Relaxed structures from a DFT study of interstitial B at the coincidence interface of tetragonal MoSi2(110) with N-terminated WC-type TaN(0001)

They can include metastable forms and reference structures, such as a clean host or a free molecule. Learned potentials proposed many of the starting structures, and made any amorphous part.

A periodic cell (BMo26N36Si52Ta27), relaxed in r2SCAN with the first 30 atoms held:
142
Lattice="9.0347 0 0 4.4959 7.8367 0 0.5034 -0.3891 24.8409" pbc="T T T"
Ta 1.524 0.861 20.766
Ta 4.496 0.863 20.803
Ta 2.999 3.505 20.783
Ta 9.02 3.482 20.843
Ta 4.472 6.081 20.781
Ta 7.511 6.122 20.767
Ta 10.539 6.083 20.791
Ta 7.519 0.87 20.866
Ta 6.007 3.479 20.857
N 9.16 1.657 22.003
N 10.509 4.342 21.984
N 4.483 4.357 21.986
N 7.504 4.51 22
N 12.018 6.946 21.991
N 2.969 1.717 22.114
N 5.902 1.678 22.077
N 5.995 6.963 22.062
N 8.972 6.95 22.118
Mo 2.975 -0.02 23.654
Si 9.589 1.343 23.716
Si 7.448 5.036 23.714
Si 5.285 6.551 23.707
Si 5.327 1.342 23.775
Si 2.987 2.552 23.764
Si 9.707 6.548 23.767
Mo 9.79 3.927 23.936
Mo 7.496 -0.088 23.971
Mo 5.165 3.935 23.969
Si 11.974 5.192 24.121
Si 7.537 2.621 24.21
Si 3.569 1.009 1.245
Si 5.872 7.575 1.182
Si 8.126 0.991 1.304
Mo 5.833 2.321 1.347
Mo 10.377 2.33 1.271
Si 3.603 3.633 1.303
Si 5.821 4.97 1.302
Mo 8.104 6.256 1.271
Si 10.358 7.569 1.304
Si 8.139 3.656 1.407
Si 10.342 4.931 1.35
Mo 12.632 6.257 1.353
Si 2.446 2.971 3.545
Si 9.209 6.9 3.542
Mo 2.47 0.375 3.551
Mo 6.985 0.382 3.576
Si 4.727 1.681 3.581
Si 9.263 1.682 3.553
Si 6.96 2.975 3.585
Mo 4.722 4.288 3.577
Mo 9.239 4.295 3.58
Si 6.987 5.618 3.552
Si 11.515 5.615 3.568
Si 4.706 6.904 3.567
Si 3.577 1.019 5.823
Si 8.101 1.023 5.827
Mo 5.852 2.329 5.837
Mo 10.365 2.336 5.829
Si 8.121 3.648 5.838
Si 3.601 3.651 5.82
Si 5.833 4.942 5.816
Si 10.357 4.946 5.843
Mo 8.105 6.256 5.825
Mo 12.616 6.263 5.829
Si 5.849 7.57 5.827
Si 10.371 7.567 5.831
Si 6.997 5.621 8.04
Mo 2.469 0.361 8.108
Mo 6.988 0.374 8.115
Si 4.716 1.696 8.092
Si 9.241 1.678 8.102
Si 2.435 2.968 8.071
Si 6.975 2.999 8.1
Mo 4.711 4.311 8.058
Mo 9.232 4.308 8.113
Si 11.496 5.6 8.123
Si 4.707 6.911 8.103
Si 9.222 6.9 8.096
Mo 5.801 2.43 10.245
Si 5.947 4.992 10.226
Si 5.762 -0.122 10.31
Mo 10.358 2.308 10.323
Si 3.542 3.596 10.258
Mo 12.662 6.195 10.279
Si 3.537 1.068 10.382
Si 8.074 1.177 10.391
Si 8.14 3.668 10.393
Si 10.422 4.822 10.401
Si 5.849 7.548 10.418
Mo 8.121 6.292 10.468
Si 4.646 4.546 12.123
Si 6.473 1.188 12.261
Mo 10.832 6.377 12.283
B 8.638 6.857 12.446
Mo 8.746 0.027 12.49
Si 6.818 5.592 12.592
Si 10.574 2.625 12.835
N 9.145 1.775 13.734
N 10.529 4.261 13.699
N 6.003 6.834 13.725
N 6.02 1.701 13.846
N 2.857 1.834 13.776
N 4.495 4.344 13.825
N 7.436 4.441 13.786
N 9.063 7.02 13.765
N 12.042 6.925 13.905
Ta 4.469 0.919 15.027
Ta 8.97 3.533 15.018
Ta 1.513 0.821 15.055
Ta 7.575 0.893 15.088
Ta 3.004 3.491 15.079
Ta 6.013 3.458 15.053
Ta 4.508 6.065 15.094
Ta 7.527 6.105 15.11
Ta 10.532 6.051 15.098
N 2.993 1.74 16.515
N 6.019 1.725 16.516
N 9.033 1.739 16.531
N 4.518 4.348 16.524
N 10.511 4.346 16.51
N 7.513 4.356 16.521
N 6.005 6.947 16.531
N 9.032 6.981 16.507
N 12.028 6.967 16.544
Ta 1.5 0.868 17.926
Ta 4.514 0.871 17.929
Ta 3 3.478 17.929
Ta 6.012 3.476 17.942
Ta 9.02 3.478 17.932
Ta 4.498 6.089 17.937
Ta 7.514 6.095 17.937
Ta 10.52 6.097 17.939
Ta 7.524 0.869 17.954
N 3.007 1.751 19.336
N 4.505 4.348 19.331
N 10.519 4.349 19.329
N 5.993 6.961 19.327
N 9.026 6.967 19.34
N 12.021 6.965 19.338
N 6.012 1.738 19.374
N 9.033 1.743 19.353
N 7.516 4.352 19.351

A periodic cell (BMo26N36Si52Ta27), relaxed in r2SCAN with the first 30 atoms held:
142
Lattice="9.0347 0 0 4.4959 7.8367 0 0.5034 -0.3891 24.8409" pbc="T T T"
Ta 1.524 0.861 20.766
Ta 4.496 0.863 20.803
Ta 2.999 3.505 20.783
Ta 9.02 3.482 20.843
Ta 4.472 6.081 20.781
Ta 7.511 6.122 20.767
Ta 10.539 6.083 20.791
Ta 7.519 0.87 20.866
Ta 6.007 3.479 20.857
N 9.16 1.657 22.003
N 10.509 4.342 21.984
N 4.483 4.357 21.986
N 7.504 4.51 22
N 12.018 6.946 21.991
N 2.969 1.717 22.114
N 5.902 1.678 22.077
N 5.995 6.963 22.062
N 8.972 6.95 22.118
Mo 2.975 -0.02 23.654
Si 9.589 1.343 23.716
Si 7.448 5.036 23.714
Si 5.285 6.551 23.707
Si 5.327 1.342 23.775
Si 2.987 2.552 23.764
Si 9.707 6.548 23.767
Mo 9.79 3.927 23.936
Mo 7.496 -0.088 23.971
Mo 5.165 3.935 23.969
Si 11.974 5.192 24.121
Si 7.537 2.621 24.21
Si 3.556 1.003 1.25
Si 5.86 7.57 1.187
Si 8.113 0.985 1.311
Mo 10.364 2.325 1.281
Si 3.592 3.628 1.307
Si 5.809 4.965 1.309
Mo 8.091 6.251 1.28
Si 10.347 7.564 1.308
Mo 5.822 2.316 1.352
Si 8.127 3.65 1.413
Si 10.33 4.926 1.355
Mo 12.618 6.251 1.363
Mo 2.446 0.364 3.565
Mo 6.96 0.372 3.588
Si 4.704 1.672 3.59
Si 9.239 1.672 3.562
Si 2.423 2.961 3.554
Si 6.937 2.965 3.596
Mo 4.699 4.277 3.589
Mo 9.215 4.284 3.593
Si 6.963 5.606 3.563
Si 11.491 5.603 3.578
Si 4.681 6.893 3.579
Si 9.184 6.889 3.552
Si 3.543 1.003 5.836
Si 8.065 1.007 5.843
Mo 10.33 2.321 5.846
Si 3.567 3.637 5.833
Si 5.798 4.927 5.838
Mo 8.07 6.238 5.844
Mo 12.581 6.245 5.847
Si 5.815 7.554 5.838
Si 10.334 7.551 5.84
Mo 5.816 2.317 5.856
Si 8.086 3.633 5.853
Si 10.32 4.928 5.864
Mo 2.425 0.344 8.123
Mo 6.941 0.355 8.129
Si 4.672 1.682 8.101
Si 9.194 1.66 8.108
Si 2.389 2.95 8.086
Si 6.926 2.989 8.131
Mo 4.665 4.298 8.096
Mo 9.185 4.281 8.148
Si 6.956 5.602 8.084
Si 11.45 5.582 8.135
Si 4.664 6.89 8.123
Si 9.179 6.876 8.11
Si 5.69 -0.156 10.32
Mo 10.314 2.28 10.336
Mo 5.755 2.399 10.27
Si 3.465 3.551 10.279
Si 5.877 4.975 10.268
Mo 12.584 6.197 10.317
Si 3.491 1.038 10.381
Si 8.02 1.126 10.371
Si 10.362 4.82 10.406
Mo 8.05 6.252 10.446
Si 5.781 7.515 10.418
Si 8.097 3.579 10.551
Si 4.539 4.514 12.087
Si 6.436 1.139 12.268
B 7.73 4.695 12.304
Mo 10.77 6.369 12.298
Mo 8.72 0.061 12.496
Si 7.612 6.994 12.662
Si 10.599 2.629 12.833
N 9.164 1.791 13.734
N 10.558 4.274 13.695
N 7.561 4.397 13.67
N 6.177 7.041 13.704
N 6.038 1.714 13.843
N 2.89 1.833 13.76
N 4.555 4.372 13.785
N 9.004 7.025 13.762
N 12.045 6.93 13.891
Ta 4.501 0.926 15.04
Ta 6.05 3.476 15.011
Ta 9.032 3.512 15.032
Ta 1.535 0.873 15.086
Ta 7.592 0.887 15.083
Ta 3.044 3.509 15.063
Ta 4.56 6.09 15.055
Ta 7.548 6.091 15.114
Ta 10.526 6.069 15.084
N 6.035 1.741 16.505
N 9.049 1.75 16.533
N 3.022 1.759 16.519
N 7.537 4.347 16.492
N 4.543 4.37 16.494
N 10.542 4.362 16.504
N 6.028 6.964 16.521
N 9.04 6.987 16.515
N 12.05 6.971 16.528
Ta 1.516 0.876 17.933
Ta 4.528 0.88 17.932
Ta 3.018 3.489 17.922
Ta 6.029 3.484 17.928
Ta 9.035 3.485 17.932
Ta 4.515 6.098 17.923
Ta 7.526 6.098 17.934
Ta 10.535 6.103 17.936
Ta 7.537 0.877 17.952
N 3.016 1.757 19.336
N 4.516 4.353 19.323
N 7.523 4.355 19.346
N 10.531 4.354 19.326
N 6.001 6.963 19.324
N 9.032 6.97 19.34
N 12.031 6.969 19.334
N 6.021 1.745 19.371
N 9.039 1.748 19.352

A periodic cell (BMo26N36Si52Ta27), relaxed in r2SCAN with the first 30 atoms held:
142
Lattice="9.0347 0 0 4.4959 7.8367 0 0.5034 -0.3891 24.8409" pbc="T T T"
Ta 1.524 0.861 20.766
Ta 4.496 0.863 20.803
Ta 2.999 3.505 20.783
Ta 9.02 3.482 20.843
Ta 4.472 6.081 20.781
Ta 7.511 6.122 20.767
Ta 10.539 6.083 20.791
Ta 7.519 0.87 20.866
Ta 6.007 3.479 20.857
N 9.16 1.657 22.003
N 10.509 4.342 21.984
N 4.483 4.357 21.986
N 7.504 4.51 22
N 12.018 6.946 21.991
N 2.969 1.717 22.114
N 5.902 1.678 22.077
N 5.995 6.963 22.062
N 8.972 6.95 22.118
Mo 2.975 -0.02 23.654
Si 9.589 1.343 23.716
Si 7.448 5.036 23.714
Si 5.285 6.551 23.707
Si 5.327 1.342 23.775
Si 2.987 2.552 23.764
Si 9.707 6.548 23.767
Mo 9.79 3.927 23.936
Mo 7.496 -0.088 23.971
Mo 5.165 3.935 23.969
Si 11.974 5.192 24.121
Si 7.537 2.621 24.21
Si 3.547 1.018 1.244
Si 5.852 7.583 1.184
Si 8.106 0.999 1.307
Mo 5.814 2.33 1.346
Mo 10.355 2.34 1.272
Si 3.583 3.641 1.303
Si 5.801 4.979 1.304
Mo 8.083 6.266 1.271
Si 10.338 7.578 1.303
Si 8.117 3.666 1.409
Si 10.322 4.941 1.35
Mo 12.611 6.265 1.356
Si 2.407 2.988 3.546
Si 9.169 6.917 3.545
Mo 2.431 0.392 3.552
Mo 6.945 0.398 3.577
Si 4.688 1.698 3.58
Si 9.223 1.699 3.554
Si 6.92 2.992 3.588
Mo 4.684 4.304 3.579
Mo 9.199 4.312 3.581
Si 6.947 5.634 3.554
Si 11.476 5.631 3.568
Si 4.667 6.92 3.571
Si 3.519 1.044 5.828
Si 8.043 1.046 5.832
Mo 5.794 2.355 5.84
Mo 10.307 2.362 5.829
Si 3.543 3.675 5.82
Si 8.063 3.675 5.84
Si 5.775 4.967 5.826
Si 10.299 4.971 5.843
Mo 8.047 6.28 5.828
Mo 12.559 6.286 5.831
Si 5.793 7.596 5.826
Si 10.313 7.592 5.83
Mo 2.393 0.403 8.1
Mo 6.911 0.41 8.12
Si 4.638 1.732 8.096
Si 9.164 1.711 8.098
Si 2.357 3.001 8.07
Si 6.897 3.034 8.098
Mo 4.637 4.341 8.073
Mo 9.158 4.342 8.114
Si 11.42 5.636 8.126
Si 6.924 5.657 8.07
Si 4.629 6.934 8.102
Si 9.146 6.936 8.089
Si 5.836 5.028 10.245
Si 5.633 -0.094 10.306
Mo 10.262 2.359 10.323
Mo 5.724 2.462 10.258
Si 3.413 3.621 10.271
Mo 12.561 6.234 10.275
Si 3.451 1.107 10.385
Si 7.979 1.206 10.395
Si 8.045 3.701 10.374
Si 10.335 4.878 10.4
Mo 7.976 6.333 10.413
Si 5.723 7.593 10.408
Si 4.637 4.334 12.074
Si 6.375 1.182 12.245
Mo 10.714 6.433 12.296
B 6.404 6.902 12.277
Mo 8.744 0.038 12.487
Si 8.294 5.569 12.671
Si 10.598 2.613 12.837
N 9.171 1.772 13.747
N 10.564 4.222 13.736
N 6.111 6.934 13.674
N 6.062 1.707 13.845
N 2.896 1.82 13.76
N 4.569 4.35 13.782
N 7.636 4.427 13.783
N 9.092 6.817 13.788
N 12.044 6.927 13.864
Ta 4.507 0.864 15.005
Ta 6.082 3.465 15.018
Ta 1.541 0.851 15.071
Ta 7.59 0.878 15.1
Ta 3.065 3.477 15.065
Ta 9.044 3.484 15.078
Ta 10.58 6.032 15.111
Ta 4.544 6.064 15.052
Ta 7.55 6.101 15.125
N 3.039 1.732 16.506
N 6.041 1.725 16.503
N 9.065 1.73 16.54
N 4.557 4.344 16.496
N 7.548 4.343 16.526
N 10.554 4.331 16.528
N 6.022 6.95 16.514
N 9.055 6.967 16.52
N 12.059 6.959 16.535
Ta 1.523 0.862 17.929
Ta 4.537 0.865 17.924
Ta 3.027 3.472 17.925
Ta 6.036 3.473 17.932
Ta 9.043 3.472 17.947
Ta 4.521 6.086 17.923
Ta 7.531 6.089 17.94
Ta 10.543 6.09 17.945
Ta 7.544 0.864 17.955
N 3.022 1.747 19.334
N 4.52 4.346 19.325
N 10.537 4.346 19.333
N 6.002 6.957 19.324
N 9.036 6.965 19.341
N 12.037 6.961 19.336
N 6.023 1.737 19.371
N 9.044 1.737 19.356
N 7.526 4.35 19.353

A periodic cell (BMo26N36Si52Ta27), relaxed in r2SCAN with the first 30 atoms held:
142
Lattice="9.0347 0 0 4.4959 7.8367 0 0.5034 -0.3891 24.8409" pbc="T T T"
Ta 1.524 0.861 20.766
Ta 4.496 0.863 20.803
Ta 2.999 3.505 20.783
Ta 9.02 3.482 20.843
Ta 4.472 6.081 20.781
Ta 7.511 6.122 20.767
Ta 10.539 6.083 20.791
Ta 7.519 0.87 20.866
Ta 6.007 3.479 20.857
N 9.16 1.657 22.003
N 10.509 4.342 21.984
N 4.483 4.357 21.986
N 7.504 4.51 22
N 12.018 6.946 21.991
N 2.969 1.717 22.114
N 5.902 1.678 22.077
N 5.995 6.963 22.062
N 8.972 6.95 22.118
Mo 2.975 -0.02 23.654
Si 9.589 1.343 23.716
Si 7.448 5.036 23.714
Si 5.285 6.551 23.707
Si 5.327 1.342 23.775
Si 2.987 2.552 23.764
Si 9.707 6.548 23.767
Mo 9.79 3.927 23.936
Mo 7.496 -0.088 23.971
Mo 5.165 3.935 23.969
Si 11.974 5.192 24.121
Si 7.537 2.621 24.21
Si 3.555 1.014 1.241
Si 5.859 7.579 1.181
Si 8.114 0.996 1.302
Mo 5.82 2.325 1.338
Mo 10.362 2.336 1.262
Si 3.589 3.637 1.299
Si 10.33 4.937 1.347
Si 5.809 4.975 1.3
Mo 8.09 6.261 1.26
Mo 12.62 6.262 1.347
Si 10.345 7.573 1.3
Si 8.124 3.661 1.404
Mo 2.445 0.384 3.537
Si 9.237 1.692 3.55
Si 2.421 2.981 3.539
Si 6.961 5.627 3.545
Si 9.185 6.91 3.537
Mo 6.96 0.391 3.563
Si 4.7 1.69 3.572
Si 6.936 2.985 3.579
Mo 4.697 4.297 3.563
Mo 9.213 4.305 3.568
Si 11.489 5.624 3.56
Si 4.683 6.914 3.561
Si 3.54 1.034 5.82
Si 8.066 1.037 5.822
Mo 5.815 2.345 5.816
Mo 10.329 2.35 5.811
Si 3.559 3.66 5.806
Si 8.085 3.662 5.828
Si 5.798 4.958 5.807
Si 10.321 4.958 5.831
Mo 8.069 6.27 5.806
Mo 12.579 6.276 5.809
Si 5.812 7.586 5.818
Si 10.332 7.583 5.818
Mo 4.656 4.327 8.026
Si 6.954 5.646 8.038
Mo 2.416 0.392 8.081
Mo 6.94 0.397 8.092
Si 4.664 1.716 8.079
Si 9.199 1.699 8.098
Si 2.393 2.992 8.085
Si 6.93 3.013 8.071
Mo 9.187 4.321 8.091
Si 11.437 5.622 8.09
Si 4.659 6.931 8.087
Si 9.175 6.919 8.083
Mo 5.765 2.44 10.21
Si 5.861 4.973 10.15
Mo 12.563 6.22 10.227
Si 5.658 -0.12 10.282
Mo 10.308 2.337 10.327
Si 3.538 3.647 10.292
Mo 8.036 6.295 10.35
Si 3.489 1.092 10.385
Si 8.016 1.185 10.389
Si 8.076 3.686 10.368
Si 10.386 4.848 10.384
Si 5.798 7.559 10.443
Si 6.351 1.18 12.226
Si 4.712 4.925 12.179
Mo 10.727 6.418 12.291
B 6.127 6.504 12.367
Mo 8.729 -0.023 12.477
Si 8.223 5.599 12.658
Si 10.58 2.591 12.842
N 10.547 4.221 13.73
N 6.047 1.713 13.828
N 2.88 1.817 13.774
N 9.159 1.753 13.752
N 4.526 4.378 13.804
N 7.62 4.429 13.79
N 9.072 6.818 13.775
N 6.045 6.945 13.779
N 12.022 6.929 13.892
Ta 4.494 0.873 14.999
Ta 6.058 3.477 15.011
Ta 1.532 0.848 15.085
Ta 7.577 0.889 15.095
Ta 3.053 3.485 15.061
Ta 9.026 3.489 15.075
Ta 10.553 6.035 15.111
Ta 4.527 6.08 15.1
Ta 7.536 6.106 15.135
N 3.031 1.734 16.512
N 6.029 1.73 16.498
N 9.052 1.735 16.544
N 4.544 4.347 16.509
N 7.536 4.348 16.529
N 10.541 4.335 16.529
N 6.017 6.956 16.539
N 9.046 6.97 16.521
N 12.042 6.966 16.551
Ta 1.516 0.866 17.936
Ta 4.53 0.868 17.923
Ta 3.019 3.474 17.926
Ta 6.027 3.475 17.932
Ta 9.034 3.474 17.948
Ta 4.511 6.09 17.938
Ta 7.524 6.091 17.946
Ta 10.534 6.093 17.947
Ta 7.535 0.867 17.956
N 3.018 1.749 19.336
N 4.515 4.346 19.329
N 10.532 4.347 19.334
N 5.999 6.959 19.33
N 9.032 6.967 19.343
N 12.03 6.964 19.34
N 6.018 1.738 19.372
N 9.038 1.739 19.359
N 7.521 4.35 19.355

A periodic cell (BMo26N36Si52Ta27), relaxed in r2SCAN with the first 30 atoms held:
142
Lattice="9.0347 0 0 4.4959 7.8367 0 0.5034 -0.3891 24.8409" pbc="T T T"
Ta 1.524 0.861 20.766
Ta 4.496 0.863 20.803
Ta 2.999 3.505 20.783
Ta 9.02 3.482 20.843
Ta 4.472 6.081 20.781
Ta 7.511 6.122 20.767
Ta 10.539 6.083 20.791
Ta 7.519 0.87 20.866
Ta 6.007 3.479 20.857
N 9.16 1.657 22.003
N 10.509 4.342 21.984
N 4.483 4.357 21.986
N 7.504 4.51 22
N 12.018 6.946 21.991
N 2.969 1.717 22.114
N 5.902 1.678 22.077
N 5.995 6.963 22.062
N 8.972 6.95 22.118
Mo 2.975 -0.02 23.654
Si 9.589 1.343 23.716
Si 7.448 5.036 23.714
Si 5.285 6.551 23.707
Si 5.327 1.342 23.775
Si 2.987 2.552 23.764
Si 9.707 6.548 23.767
Mo 9.79 3.927 23.936
Mo 7.496 -0.088 23.971
Mo 5.165 3.935 23.969
Si 11.974 5.192 24.121
Si 7.537 2.621 24.21
Si 5.871 7.577 1.186
Si 3.568 1.011 1.251
Si 8.125 0.993 1.309
Mo 10.376 2.332 1.278
Si 3.602 3.635 1.308
Si 5.82 4.971 1.307
Mo 8.103 6.258 1.277
Si 10.358 7.571 1.309
Mo 5.833 2.323 1.352
Si 8.138 3.658 1.412
Si 10.341 4.933 1.355
Mo 12.63 6.258 1.359
Si 9.208 6.904 3.549
Mo 2.469 0.379 3.562
Mo 6.983 0.385 3.585
Si 4.727 1.686 3.593
Si 9.261 1.686 3.564
Si 2.444 2.975 3.553
Si 6.959 2.979 3.594
Mo 4.72 4.292 3.586
Mo 9.237 4.299 3.59
Si 6.985 5.621 3.562
Si 11.512 5.618 3.578
Si 4.703 6.907 3.575
Si 3.575 1.025 5.837
Si 8.098 1.028 5.842
Mo 10.363 2.341 5.844
Si 3.596 3.656 5.831
Si 5.827 4.946 5.828
Mo 8.102 6.261 5.836
Mo 12.612 6.269 5.845
Si 5.846 7.576 5.837
Si 10.368 7.572 5.841
Mo 5.85 2.335 5.853
Si 8.12 3.652 5.853
Si 10.354 4.949 5.863
Si 7.007 5.628 8.044
Mo 2.464 0.374 8.12
Mo 6.979 0.389 8.136
Si 4.716 1.711 8.102
Si 9.239 1.688 8.114
Si 2.438 2.979 8.1
Si 6.974 3.011 8.137
Mo 4.704 4.309 8.072
Mo 9.233 4.305 8.136
Si 11.494 5.61 8.144
Si 4.698 6.916 8.123
Si 9.223 6.903 8.112
Si 5.928 5.057 10.165
Si 5.724 -0.132 10.314
Mo 10.361 2.313 10.341
Mo 5.825 2.467 10.313
Si 3.549 3.624 10.332
Mo 12.656 6.195 10.322
Si 3.538 1.084 10.365
Si 8.068 1.159 10.395
Si 10.401 4.845 10.42
Mo 8.089 6.291 10.396
Si 5.833 7.554 10.426
Si 8.152 3.638 10.525
Si 4.851 4.506 12.146
B 7.138 4.555 12.241
Si 6.446 1.108 12.285
Mo 10.773 6.382 12.294
Mo 8.74 0.043 12.511
Si 7.593 6.919 12.643
Si 10.588 2.635 12.835
N 9.145 1.783 13.732
N 7.45 4.346 13.675
N 10.531 4.266 13.694
N 6.153 7.035 13.7
N 6.011 1.687 13.85
N 2.869 1.828 13.767
N 4.521 4.348 13.816
N 8.981 6.986 13.751
N 12.034 6.92 13.899
Ta 4.468 0.902 15.035
Ta 6.015 3.451 15.037
Ta 8.989 3.506 15.013
Ta 1.512 0.861 15.083
Ta 7.572 0.873 15.087
Ta 3.018 3.5 15.069
Ta 10.497 6.049 15.078
Ta 4.531 6.077 15.068
Ta 7.515 6.057 15.102
N 3.003 1.744 16.519
N 6.015 1.718 16.514
N 9.029 1.738 16.535
N 7.512 4.332 16.495
N 4.52 4.359 16.507
N 10.517 4.351 16.502
N 6.009 6.95 16.521
N 9.019 6.971 16.508
N 12.031 6.96 16.532
Ta 1.501 0.867 17.932
Ta 4.513 0.869 17.931
Ta 3.002 3.481 17.924
Ta 6.013 3.473 17.935
Ta 9.021 3.475 17.928
Ta 4.501 6.089 17.928
Ta 7.511 6.088 17.932
Ta 10.52 6.094 17.934
Ta 7.523 0.866 17.953
N 3.008 1.751 19.337
N 4.506 4.348 19.326
N 10.521 4.348 19.326
N 7.516 4.35 19.347
N 5.994 6.958 19.324
N 9.024 6.964 19.339
N 12.023 6.963 19.335
N 6.012 1.738 19.373
N 9.032 1.743 19.352

A periodic cell (BMo26N36Si52Ta27), relaxed in r2SCAN with the first 30 atoms held:
142
Lattice="9.0347 0 0 4.4959 7.8367 0 0.5034 -0.3891 24.8409" pbc="T T T"
Ta 1.524 0.861 20.766
Ta 4.496 0.863 20.803
Ta 2.999 3.505 20.783
Ta 9.02 3.482 20.843
Ta 4.472 6.081 20.781
Ta 7.511 6.122 20.767
Ta 10.539 6.083 20.791
Ta 7.519 0.87 20.866
Ta 6.007 3.479 20.857
N 9.16 1.657 22.003
N 10.509 4.342 21.984
N 4.483 4.357 21.986
N 7.504 4.51 22
N 12.018 6.946 21.991
N 2.969 1.717 22.114
N 5.902 1.678 22.077
N 5.995 6.963 22.062
N 8.972 6.95 22.118
Mo 2.975 -0.02 23.654
Si 9.589 1.343 23.716
Si 7.448 5.036 23.714
Si 5.285 6.551 23.707
Si 5.327 1.342 23.775
Si 2.987 2.552 23.764
Si 9.707 6.548 23.767
Mo 9.79 3.927 23.936
Mo 7.496 -0.088 23.971
Mo 5.165 3.935 23.969
Si 11.974 5.192 24.121
Si 7.537 2.621 24.21
Si 3.564 1.008 1.248
Si 5.867 7.575 1.185
Si 8.121 0.991 1.307
Mo 5.829 2.321 1.349
Mo 10.372 2.331 1.276
Si 3.598 3.633 1.306
Si 5.817 4.97 1.306
Mo 8.099 6.256 1.276
Si 10.354 7.569 1.306
Si 8.134 3.656 1.41
Si 10.338 4.932 1.353
Mo 12.627 6.257 1.358
Si 2.438 2.972 3.55
Si 9.2 6.901 3.549
Mo 2.461 0.374 3.559
Mo 6.976 0.383 3.582
Si 4.717 1.681 3.585
Si 9.255 1.682 3.555
Si 6.95 2.975 3.591
Mo 4.713 4.287 3.583
Mo 9.229 4.296 3.587
Si 6.976 5.618 3.557
Si 11.507 5.615 3.573
Si 4.699 6.904 3.575
Si 3.563 1.018 5.831
Si 8.089 1.022 5.831
Mo 5.836 2.332 5.848
Mo 10.353 2.335 5.831
Si 8.106 3.649 5.843
Si 3.587 3.652 5.829
Si 5.818 4.944 5.828
Si 10.343 4.946 5.844
Mo 8.09 6.256 5.839
Mo 12.605 6.262 5.838
Si 5.838 7.57 5.849
Si 10.356 7.569 5.834
Mo 2.439 0.387 8.131
Mo 6.976 0.377 8.117
Si 4.69 1.703 8.114
Si 9.229 1.676 8.1
Si 2.411 2.97 8.066
Si 6.951 3 8.095
Mo 4.689 4.318 8.089
Mo 9.227 4.282 8.116
Si 6.978 5.62 8.085
Si 11.48 5.605 8.119
Si 4.693 6.912 8.129
Si 9.207 6.909 8.085
Mo 5.781 2.416 10.25
Si 3.49 3.599 10.228
Si 5.719 -0.161 10.287
Si 5.931 4.974 10.306
Mo 8.093 6.247 10.312
Mo 12.614 6.215 10.312
Si 8.019 1.151 10.38
Mo 10.321 2.335 10.429
Si 8.081 3.678 10.364
Si 10.365 4.902 10.395
Si 5.837 7.487 10.413
Si 3.57 0.979 10.563
Si 4.544 4.521 12.081
Si 6.402 1.143 12.256
B 2.743 1.712 12.294
Mo 10.714 6.422 12.32
Mo 8.713 0.02 12.478
Si 9.915 3.02 12.658
Si 7.563 6.019 12.733
N 2.983 1.751 13.673
N 9.097 1.824 13.733
N 10.475 4.309 13.708
N 6.12 6.89 13.72
N 6.035 1.716 13.84
N 4.52 4.351 13.777
N 7.519 4.518 13.797
N 9.008 6.886 13.786
N 12.028 6.932 13.892
Ta 1.524 0.839 15.008
Ta 4.524 0.847 15.021
Ta 3.013 3.478 15.017
Ta 6.034 3.483 15.015
Ta 7.569 0.889 15.087
Ta 8.971 3.535 15.091
Ta 4.532 6.077 15.051
Ta 10.517 6.057 15.099
Ta 7.526 6.115 15.195
N 3.012 1.734 16.459
N 6.03 1.73 16.508
N 9.035 1.74 16.526
N 4.52 4.348 16.48
N 10.521 4.341 16.504
N 7.511 4.352 16.546
N 5.995 6.966 16.532
N 9.043 6.977 16.543
N 12.038 6.97 16.54
Ta 1.505 0.872 17.911
Ta 4.521 0.874 17.925
Ta 3.006 3.475 17.903
Ta 6.013 3.475 17.934
Ta 9.026 3.475 17.948
Ta 4.499 6.092 17.924
Ta 10.531 6.096 17.944
Ta 7.53 0.869 17.952
Ta 7.513 6.097 17.965
N 3.009 1.753 19.325
N 4.503 4.347 19.32
N 10.53 4.347 19.327
N 5.989 6.966 19.326
N 9.031 6.97 19.346
N 12.027 6.966 19.336
N 6.014 1.74 19.37
N 9.038 1.739 19.351
N 7.515 4.349 19.358
